amorphous silicon zirconium oxide (Si0.88Zr0.12O2) / r²SCAN+rVV10 (remark: a learned potential made the glass) / density ρ 2.443 g/cm³ / Young's modulus of elasticity 58.4 GPa / average cation coordination number 4.09 / mean bond length ⟨d⟩ 1.672 Å / ΔE_f -3.02 eV/atom